First-principles data

Compound, Space group, Theory, Ratio of absorption cross-section to particle volume for a small sphere suspended in water at wavelengths of 400 to 700 nm [μm²/μm³], Ratio of absorption cross-section to particle volume for a small sphere suspended in water at wavelengths of 700 to 1350 nm [μm²/μm³]
HfMnSi, No. 189, r2SCAN, 15, 4.5